First-principles data

Compound & Case & Theory & Remark & Energy (enthalpy) relative to AbBcBbA BcCaCcB stacking [meV per unit cell] & Interlayer separation measured between the facing planes of atoms [Å] \\
\hline
parallel bilayer of WSi2N4 in AbBcBbA AbBcBbA stacking & layers pressed together at 1 GPa, registry given from bottom to top, anions as capital letters & r²SCAN+rVV10 & not checked against measurements & 85.95 & 3.362 \\